We ran r²SCAN+rVV10 on LiMg2Sc2AsS4 in C2/m and found that its theoretical density is 3.15 g/cm³ and its energy of cohesion is 4.65 eV per atom.

We ran r2SCAN on AgGa2AsS2 in P-4m2 and found that its theoretical density is 4.86 g/cm³, its decomposition energy (negative if stable) is 39 meV/atom and its energy of cohesion is 3.42 eV per atom.

When YBi2Te4 in R-3m is calculated with rev-vdW-DF2, the theoretical density is 6.99 g/cm³, the decomposition energy (negative if stable) is 115 meV/atom and the Fermi-level density of states is 0.60 per eV per atom.

In the lab, P3N5 (Imm2) shows a density of 3.65 g/cm³ (γ). We ran r²SCAN+rVV10 on gamma-P3N5 and found that its theoretical density is 3.57 g/cm³ and its energy of cohesion is 4.58 eV per atom.

When Ti6Ga2O in Fm-3m is calculated with r2SCAN, the theoretical density is 5.55 g/cm³, the decomposition energy (negative if stable) is 27 meV/atom and the energy of cohesion is 5.02 eV per atom.

When B6C in Cmcm is calculated with r2SCAN, the theoretical density is 2.36 g/cm³, the decomposition energy (negative if stable) is 51 meV/atom, the energy of cohesion is 6.44 eV per atom and the Fermi-level density of states is 0.03 per eV per atom.

When Be9Sb2SiTe8 in P-4m2 is calculated with r²SCAN+rVV10, the theoretical density is 5.00 g/cm³, the decomposition energy (negative if stable) is 12 meV/atom and the energy of cohesion is 3.63 eV per atom.

We ran r2SCAN on SrBiTiNbO6 in F-43m and found that its theoretical density is 6.97 g/cm³, its decomposition energy (negative if stable) is 282 meV/atom, its energy of cohesion is 5.83 eV per atom and its Fermi-level density of states is 0.38 per eV per atom.